formula & case & theory & remark & ¹⁷O quadrupolar coupling constant C_Q [MHz] \\
\hline
amorphous phase of InGaZnO4 (270 K/ps quench) & O atom (bonded to 1 In, 2 Ga and 1 Zn at 1.98 to 2.16 Å), defect-free, quenched sample 6 & LAK on r²SCAN geometries & such values missed their lab check; a learned potential made the glass; the sign means little, as η is near 1 & 3.55 \\